VIn4 (Im-3m) / BEEF-vdW / net spin moment: 0.19 Bohr magnetons per atom
Mg2Sc2Co (I4/mmm), (101) face, 12.3 Å thick film / HSE06 / net spin moment: 0.14 Bohr magnetons per atom
PdPt3Ni6 (Pm) / HISS / net spin moment: 0.81 Bohr magnetons per atom
Fe2PtPd (P4/mmm), (110) surface, 3.8 Å film / r2SCAN / net spin moment: 1.85 Bohr magnetons per atom
Ir2Co4Pt (Imm2), (100) surface, 3.9 Å film / r2SCAN / net spin moment: 1.49 Bohr magnetons per atom
Co3Zn (P-6m2) / LDA / net spin moment: 1.02 Bohr magnetons per atom
Pt3Ni (R-3m), (11-20) face, 6.8 Å thick film / r2SCAN / net spin moment: 0.44 Bohr magnetons per atom
Ni2VP3 (Pmc2_1), (010) face, 8.6 Å thick film / PBEsol / net spin moment: 0.17 Bohr magnetons per atom
MoGaO3 (C2/c) / r2SCAN+rVV10 (remark: not the ground state) / net spin moment: 0.60 Bohr magnetons per atom
CeAgGe (P6_3mc), (11-20) face, 9.0 Å thick film / PBEsol (remark: doubtful) / net spin moment: 0.33 Bohr magnetons per atom
ordered CrTa0.5Nb0.5C2 (R-3m), (11-20) face, 7.7 Å thick film / r2SCAN / net spin moment: 0.58 Bohr magnetons per atom
UPt (Cmcm), (001) face, 4.0 Å thick film / BEEF-vdW / net spin moment: 1.29 Bohr magnetons per atom
Sc4Ru3Co (I4/mmm), (100) face, 4.4 Å thick film / HSE06 / net spin moment: 0.21 Bohr magnetons per atom
U2Fe2Sn (P4/mbm), (100) face, 3.6 Å thick film / PBEsol (remark: doubtful) / net spin moment: 0.65 Bohr magnetons per atom
BaOsCoO6 (P312), (11-20) face, 5.1 Å thick film / HSE06 / net spin moment: 0.33 Bohr magnetons per atom
Fe4NiAl5 (P4/mmm), (110) face, 4.0 Å thick film / PBEsol / net spin moment: 0.82 Bohr magnetons per atom
Co2AgAl4 (R3m), (11-20) face, 5.6 Å thick film / PBEsol / net spin moment: 0.28 Bohr magnetons per atom
RbCrSe2 (P-3m1), (11-20) face, 3.8 Å thick film / PBEsol / net spin moment: 0.75 Bohr magnetons per atom
AgMnSe2 (P-3m1) / r2SCAN / net spin moment: 1.00 Bohr magnetons per atom
ErTiGe, slab model of the (001) surface, thickness ≈ 8 Å, La substituted for the outermost Er / PBEsol / net spin moment: 0.14 Bohr magnetons per atom
HfNbMn2 (Fm-3m), (110) face, 8.7 Å thick film / optB88-vdW / net spin moment: 0.46 Bohr magnetons per atom
La2NiRuO6 (P2_1/c), (010) face, 5.6 Å thick film / PBEsol / net spin moment: 0.19 Bohr magnetons per atom
LaCrS3 (Pnma) / r2SCAN / net spin moment: 0.60 Bohr magnetons per atom
Rh5NiAl4 (P4/mmm), (110) face, 6.3 Å thick film / PBEsol / net spin moment: 0.17 Bohr magnetons per atom